Computed values

- Sc6PtTe2 (space group P31m), neutral Pt-on-Sc antisite (11-fold site), 27-atom cell, from the pure elements: SevenNet-l3i5 (machine-learned potential) formation energy -0.8 eV
- Bi3InSb2Te9, neutral Te vacancy (site 7 of 9) in a sheet, 30-atom cell, from the pure elements: LDA (remark: doubtful: it includes the strain energy of another functional's geometry) formation energy 1.3 eV
- Cd<sub>6</sub>SSe<sub>2</sub>Te<sub>3</sub> (space group Pmm2), neutral S interstitial, 24-atom supercell, referenced to the pure elements: HSE06 formation energy 0.9 eV
- W3Rh5 (space group Amm2), neutral Rh vacancy (site 2 of 3), 32-atom cell, W-rich: PET-OMat-S (machine-learned potential) formation energy 2.6 eV
- Hf<sub>2</sub>Ta<sub>3</sub>Mo<sub>3</sub>C<sub>8</sub> (space group P1), neutral Mo-on-Ta antisite (site 2 of 3), 32-atom supercell, referenced to the pure elements: PET-OMAD-S (machine-learned potential) formation energy 1.6 eV
- InGa<sub>2</sub>Al<sub>3</sub>P<sub>6</sub> (space group P3m1), neutral P vacancy (next to 3 Al and 1 Ga), 48-atom supercell, referenced to the pure elements: r2SCAN+rVV10 formation energy 4.4 eV
- germanium (Ge) (space group P4<sub>2</sub>/mnm), neutral lattice vacancy (site 2 of 2), 48-atom supercell, referenced to the pure elements: MS2 (remark: doubtful: it includes the strain energy of another functional's geometry) formation energy 3.2 eV
- Ti<sub>3</sub>Co<sub>2</sub>Ga<sub>3</sub> (space group P31m), neutral Ga-on-Ti antisite, 24-atom supercell, referenced to the pure elements: MACE-MPA-0 (machine-learned potential) formation energy 1.0 eV
- SrCa<sub>5</sub>Ag<sub>6</sub> (space group P2/m), neutral Sr-on-Ca antisite (site 2 of 3), 24-atom supercell, referenced to the pure elements: r2SCAN+rVV10+SOC (remark: doubtful: it includes the strain energy of another functional's geometry) formation energy 0.1 eV
- ScPd (space group Pm-3m), neutral O interstitial, 32-atom cell, Sc-rich: vdW-DF2 (remark: doubtful: it includes the strain energy of another functional's geometry) formation energy -3.5 eV
- MgV<sub>2</sub>HfO<sub>6</sub> (space group R3), neutral O vacancy (site 1 of 2), 40-atom supercell, referenced to the pure elements: PBEsol formation energy 6.0 eV
- HfTi<sub>2</sub>O<sub>6</sub> (space group P1), neutral Li at an interstitial site, 36-atom supercell, referenced to the pure elements: r2SCAN+rVV10 formation energy -2.3 eV
- V<sub>3</sub>MnGa<sub>2</sub>C<sub>2</sub> (space group P3m1), neutral C vacancy (next to 6 V), 32-atom supercell, referenced to the pure elements: PBEsol formation energy 2.8 eV
- VSnS<sub>3</sub>Te (space group P3m1), neutral S vacancy (site 1 of 3), 24-atom supercell, referenced to the pure elements: r²SCAN (remark: doubtful: it includes the strain energy of another functional's geometry) formation energy 2.7 eV
- Ag<sub>2</sub>InGaTe<sub>4</sub> (space group I-42m), neutral Ga-on-Ag antisite, 32-atom supercell, referenced to the pure elements: LDA (remark: doubtful: it includes the strain energy of another functional's geometry) formation energy 0.4 eV
- NiZn<sub>2</sub>Al<sub>6</sub> (space group P31m), neutral Zn vacancy, 27-atom supercell, referenced to the pure elements: r²SCAN formation energy 1.1 eV
- Ga2B3N5 (space group Cm), neutral N vacancy (site 2 of 5), 30-atom cell, from the pure elements: r²SCAN formation energy 3.0 eV
- La<sub>8</sub>SnSb<sub>3</sub>Te<sub>4</sub> (space group R-3m), neutral Sb-on-Te antisite (site 1 of 2), 32-atom supercell, referenced to the pure elements: r²SCAN formation energy 0.7 eV
- Ba<sub>2</sub>Au<sub>3</sub>Zn<sub>4</sub>Ge (space group P-4m2), neutral Zn vacancy (site 2 of 3), 30-atom supercell, referenced to the pure elements: PBEsol formation energy 0.7 eV
- Cu<sub>2</sub>HfSSe<sub>2</sub> (space group P-1), neutral Xe at an interstitial site, 24-atom supercell, referenced to the pure elements: r2SCAN+SOC (remark: doubtful: it includes the strain energy of another functional's geometry) formation energy 6.2 eV
- YH<sub>2</sub>Cl (space group P6/mmm), neutral Cl vacancy, 32-atom supercell, referenced to the pure elements: r²SCAN formation energy 4.8 eV
- Nb<sub>3</sub>Ru (space group Fm-3m), neutral C at an interstitial site, 32-atom supercell, referenced to the pure elements: MS0 (remark: doubtful: it includes the strain energy of another functional's geometry) formation energy 0.8 eV
- Y<sub>4</sub>PdS<sub>2</sub> (space group Cmcm), neutral C at an interstitial site, 28-atom supercell, referenced to the pure elements: r2SCAN+SOC (remark: doubtful: it includes the strain energy of another functional's geometry) formation energy -0.1 eV
- Ge<sub>6</sub>SSe<sub>2</sub>Te<sub>3</sub> (space group P1), neutral Se-on-Ge antisite (next to 1 S, 4 Se and 1 Te), 24-atom supercell, referenced to the pure elements: SCAN+rVV10 (remark: doubtful: it includes the strain energy of another functional's geometry) formation energy 1.3 eV
- Sc<sub>3</sub>RhPd<sub>2</sub>Ga<sub>3</sub> (space group P-62m), neutral Pd vacancy, 27-atom supercell, referenced to the pure elements: PBEsol formation energy 2.3 eV
- LaRuPd<sub>2</sub>Al<sub>4</sub> (space group R-3m), neutral Al interstitial, 32-atom supercell, referenced to the pure elements: optB88-vdW (remark: doubtful: it includes the strain energy of another functional's geometry) formation energy 0.8 eV
- Ag2GaAl6 (space group C2/m), neutral C interstitial, 27-atom cell, from the pure elements: r²SCAN formation energy 1.2 eV
- Sc<sub>2</sub>IrCu (space group P4/mmm), neutral Ir vacancy, 32-atom supercell, referenced to the pure elements: r2SCAN+rVV10 formation energy 2.7 eV
- Rh<sub>6</sub>In<sub>3</sub>B<sub>2</sub>Sn<sub>2</sub> (space group P-62m), neutral In-on-Sn antisite, 26-atom supercell, referenced to the pure elements: MS-B86bl (remark: doubtful: it includes the strain energy of another functional's geometry) formation energy 0.5 eV
- Si4C3Ge (space group Pmc21), neutral Si vacancy (next to 3 C), 32-atom cell, from the pure elements: LDA (remark: doubtful: it includes the strain energy of another functional's geometry) formation energy 3.8 eV
- TiSn3S6Se2 (space group P3m1), neutral Sn vacancy (site 3 of 3), 36-atom cell, from the pure elements: rVV10 formation energy 3.6 eV
- Au<sub>3</sub>Ag<sub>5</sub>In<sub>4</sub> (space group P3m1), neutral Au-on-Ag antisite (next to 6 Ag and 6 In), 48-atom supercell, referenced to the pure elements: r²SCAN formation energy -0.3 eV